When the (0 1 0) facet of CaO₃Sn₂ (space group Pnma) is calculated with r2SCAN, the surface energy γ is 0.09 J m-2.

When Li₃Nb₆O₁₁ (space group P3̄m1) is calculated with r2SCAN, the mass per unit volume is 5.38 g/cm^3, the formation energy ΔE_cp relative to the most competing phases is 121 meV per atom, the cohesive energy (E_coh) is 6.24 eV atom⁻¹ and the electronic density of states at the Fermi level N(E_F) is 0.04 per eV per atom.

When AlPRb (space group C2/m) is calculated with HSE06, the calculated smallest valence-to-conduction band separation at the same k-point is 1.62 eV.

We ran r2SCAN on MgN₆Na₄Si₂Sr₂ (space group C2/m) and found that its modulus of rigidity is 56 GPa and its E-modulus is 137 GPa.

We ran r²SCAN+rVV10, from the Fermi surface on BY (space group R3̄m) and found that its average plasma frequency is 4.04 eV.

We ran r²SCAN+rVV10 on Sc₃SeTe₃ (space group I4₁32) and found that its incompressibility is 53 GPa.

When chalcopyrite AlCuTe₂ is calculated with HSE06, the calculated energy band gap is 2.22 eV. When AlCuTe2 (I-42d) is measured, the band gap is 2.06 eV (approximate).

When Sr4PtO6 (space group R-3c) (temperature: 300, mass of: Pt, mass: 68.0) is calculated with Boltzmann equation in r²SCAN, with Pt's mass set to 68, the Tr(κ_ph)/3 at room temperature from the phonon Boltzmann equation at the r2SCAN level, with one atomic species assigned a different mass is 3.67 W m-1 K-1, the phonon thermal conductivity κ_ph in the highest-κ direction at room temperature, from the Boltzmann equation with r2SCAN and a modified mass for one element is 4.30 W m-1 K-1, the minimum over directions of the lattice thermal conductivity κ_l at room temperature from r2SCAN Boltzmann transport with mass substitution on one element is 3.36 W m-1 K-1, the ratio of κ_ph along the most conductive direction to that along the least conductive at room temperature with one element assigned a different mass (Boltzmann transport, r²SCAN meta-GGA) is 1.28, the κ_lat (avg., isotopically pure, 300 K, r2SCAN-BTE, mass of one element modified) is 3.68 W m-1 K-1 and the mean phonon Γ/ω at room temperature (r2SCAN BTE, atomic mass of one species altered) is 1.84 %.

When Al₃Pd₄Sc (space group R3̄m) is calculated with r2SCAN, the mass per unit volume is 7.59 g/cm^3, the formation energy ΔE_cp relative to the most competing phases is 29 meV per atom, the cohesive energy (E_coh) is 4.82 eV atom⁻¹ and the electronic density of states at the Fermi level N(E_F) is 0.39 per eV per atom.

When LiSr₂Tl₃ (space group Cm) is calculated with r2SCAN, the modulus of rigidity is 17 GPa and the E-modulus is 44 GPa.

When BiLa₂Te (space group I4₁/amd) is calculated with r²SCAN+rVV10, the modulus of rigidity is 30 GPa and the E-modulus is 77 GPa.

When Li2SnSe3 (space group Cc) (temperature: 300, mass of: Li, mass: 39.1) is calculated with Boltzmann equation in r²SCAN, with Li's mass set to 39.1, the Tr(κ_ph)/3 at room temperature from the phonon Boltzmann equation at the r2SCAN level, with one atomic species assigned a different mass is 1.97 W m-1 K-1, the phonon thermal conductivity κ_ph in the highest-κ direction at room temperature, from the Boltzmann equation with r2SCAN and a modified mass for one element is 2.52 W m-1 K-1, the minimum over directions of the lattice thermal conductivity κ_l at room temperature from r2SCAN Boltzmann transport with mass substitution on one element is 1.67 W m-1 K-1, the ratio of κ_ph along the most conductive direction to that along the least conductive at room temperature with one element assigned a different mass (Boltzmann transport, r²SCAN meta-GGA) is 1.51, the κ_lat (avg., isotopically pure, 300 K, r2SCAN-BTE, mass of one element modified) is 2.00 W m-1 K-1 and the mean phonon Γ/ω at room temperature (r2SCAN BTE, atomic mass of one species altered) is 2.32 %.

We ran r2SCAN on Ir₂MgTa (space group I4/mmm) and found that its mass per unit volume is 15.91 g/cm^3, its formation energy ΔE_cp relative to the most competing phases is -27 meV per atom, its cohesive energy (E_coh) is 6.66 eV atom⁻¹ and its electronic density of states at the Fermi level N(E_F) is 0.22 per eV per atom.

When Cu₂Sb₂Sr (space group P4/nmm) is calculated with r2SCAN, the incompressibility is 67 GPa.

When Nd3In4Ge (space group I4/mcm) (no spin) is calculated with r2SCAN, the cell volume per atom is 26.8 Å^3/atom.

We ran r²SCAN, intrinsic part, bands filled at 300 K on SeTeY (space group C2/m) and found that its unconventional spin Hall conductivity (r²SCAN, spin polarisation along the spin flow) is 3 ħ/e S/cm and its spin-Hall conductivity (SHC) at the r²SCAN level is 2 ħ/e S/cm.